Computed values

W3TiS6Se2 in P3m1
functional: LDA
remark: doubtful: it includes the strain energy of another functional's geometry
ΔEf: -0.98 eV per atom

C1 Pb1 Si1 Sn1 in P3m1, trigonal
functional: rev-vdW-DF2
ΔEf: 0.46 eV per atom

Al3 N6 Sc2 Y1 in Cm, monoclinic
functional: r2SCAN
ΔEf: -1.59 eV per atom

Mn1 Na6 P1 Si3 in P63mc, hexagonal
functional: PBE
ΔEf: 0.09 eV per atom

Co1 Ni1 Pd1 Ru1 Si8 in R3m, rhombohedral
functional: r2SCAN+rVV10
ΔEf: -0.33 eV per atom

emplectite (CuBiS2)
functional: optB88-vdW
remark: doubtful: it includes the strain energy of another functional's geometry
ΔEf: -0.40 eV per atom
observed: formation enthalpy -138.2 kJ/mol (298 K, EMF)

bismuth antimonide in F-43m, cubic
functional: LDA
ΔEf: 0.34 eV per atom

Cd1 S3 Sn1 in R32, rhombohedral
functional: SevenNet-0 (machine-learned potential)
ΔEf: -0.38 eV per atom